atomic Cl adsorbed on TiN(111), with a full layer of O in the places of the next N (coverage 1.08 per nm²) was studied in r²SCAN+rVV10 (remark: an idealized termination; a bond of the surface opens), where its closest bonding distance of adsorbate Cl to surface Ti equals 2.19 Å.
Within rev-vdW-DF2, SiClI adsorbed on the TiSi<sub>2</sub> (131) facet terminated by silicon and titanium (C54 structure, a axis shortest, c axis longest) is found to have a shortest interfacial Cl–Ti bond, adsorbate Cl to surface Ti of 2.47 Å, a d<sub>min</sub>(Si_ads-Si_surf) of 2.33 Å, a shortest interfacial Si–Ti bond, adsorbate Si to surface Ti of 2.75 Å, a shortest interfacial I–Ti bond, adsorbate I to surface Ti of 2.83 Å, an intra-adsorbate Cl–Si bond length of 2.33 Å and an intra-adsorbate Si–I bond length of 2.78 Å.